Calculations on hexagonal SrPdSb (strontium palladium antimonide) (No. 187) (+2% [1-100] uniaxial strain) with r²SCAN yield an average Poisson strain of -0.679 %.